Computed values

compound & symmetry & functional & D(E) averaged from about 0.4 eV below to about 0.4 eV above E_F [states/eV per atom] \\
\hline
NbSe₆W₂ & #8 & optB88-vdW & 0.402 \\